DFT results

Q: What does r2SCAN+rVV10 give for LiZn2PSe (space group R3m)?
A: The E_form is -0.7 eV/atom.

Task: estimate the r2SCAN, against HSE06's band edges result for a Hᵢ center in CuHgBe₂InTe₅ (space group P2₁).
Answer: donor ionization energy 0.87 eV, depth ΔE of the deepest defect level from the closer of Ec and Ev 0.72 eV, defect acceptor level above the valence band edge 0.72 eV and H⁺ interstitial formation energy at the valence band edge 1.11 eV

Q: What does r²SCAN give for MnGa (102) (space group Pnma)?
A: The work function is 4.4 eV.

Q: What does r2SCANh give for K₄Cu₂Te₂S (space group C2/c)?
A: The calculated Eg is 2.9 eV.

Task: estimate the r²SCAN result for Li₆Ba₈Mg₂NF₂₃ (space group Immm).
Answer: B0 79 GPa

Q: What does r²SCAN give for the (301) surface of Sc2TeS2 (space group Fdd2)?
A: The surface formation energy is 0.5 J m⁻².

Q: What does r²SCAN give for the (100) surface of double perovskite Ba2YBiO6 (space group Fm-3m)?
A: The surface formation energy is 1.1 J m⁻².

Q: What does HSE06 give for ordered Na₃Sb₀.₅P₀.₅ (space group I4₁/amd)?
A: The calculated Eg is 1.1 eV.